Calculated properties

Within r²SCAN, HfTaTiSi$_{6}$ (space group P2) is found to have a calculated density of 7.189 g/cm³, a mean NN distance of 2.579 Å, a length of lattice vector a of 4.791 Å, a unit cell dimension b of 6.646 Å, a cell parameter along the c axis of 4.805 Å and a cell angle beta (conventional cell) of 119.6 °. HgBiOS (space group C2) was studied in r²SCAN, where its formation energy from the elements equals -0.71 eV per atom. Within PET-OMAD-S (machine-learned potential), In$_{4}$AlPSb$_{4}$ (space group R3m) is found to have a formation energy from the elements of -0.08 eV per atom. Within HSE06, L12 trinickel aluminide (+2% strain applied along the [001] axis) is found to have a frequency of the lowest Γ-point optical mode (negative values denote imaginary frequencies) of 209.9 cm-1. ZrAuZn (space group P63/mmc) was studied in r2SCAN+SOC, where its formation energy from the elements equals -0.57 eV per atom. Within BEEF-vdW, LaCoP (space group I4$_{1}$md) (+1.6% (001) biaxial strain) is found to have a density of states N(E) averaged over approximately E$_{F}$ ± 0.2 eV of 1.057 states/eV per atom, an elastic strain energy of 5.091 meV per atom and a mean biaxial stress (tension positive) of 2.611 GPa. Ba$_{2}$Cd$_{4}$P$_{2}$SbAs (space group I4mm) (constrained to the Ba$_{2}$Ca$_{4}$P$_{2}$SbAs lattice) was studied in PBEsol, where its density of states N(E) averaged over approximately E$_{F}$ ± 0.2 eV equals 0.364 states/eV per atom. Within PBEsol, CoNi$_{3}$Fe$_{2}$ (space group P2/m) is found to have a calculated density of 8.997 g/cm³, a mean NN distance of 2.438 Å, a length of lattice vector a of 4.312 Å, a unit cell dimension b of 2.450 Å, a cell parameter along the c axis of 6.057 Å and a cell angle beta (conventional cell) of 91.17 °. Y$_{6}$PdPtAg$_{4}$ (space group I4/mmm) was studied in HSE06, where its mean atomic volume equals 23.2 A^3/atom. Within rVV10, WMo$_{3}$S$_{4}$Se$_{2}$Te$_{2}$ (space group P3m1) is found to have a mean atomic volume of 21.0 A^3/atom. Within r²SCAN, VNi$_{2}$Zn (space group P4/mmm) (remark: without LO-TO splitting) is found to have a top zone-centre optical mode of 304 cm-1. ZnSnBi$_{2}$ (space group I$\bar{4}$2d) was studied in HISS, where its second-order elastic constant C$_{44}$ equals 30.24 GPa, its isotropic Poisson ratio (VRH) equals 0.272, its longitudinal sound velocity v$_{l}$ (polycrystalline) equals 3.164 km/s, its polycrystalline transverse sound velocity equals 1.770 km/s and its elastic-constant Debye temperature T$_{D}$ equals 180.9 K.